First-principles data

BaMnPdAs2 (I-4m2) by r²SCAN -> V/N 22.6 Å³/atom
NiAuIn2 (P-3m1) by r²SCAN -> V/N 19.7 Å³/atom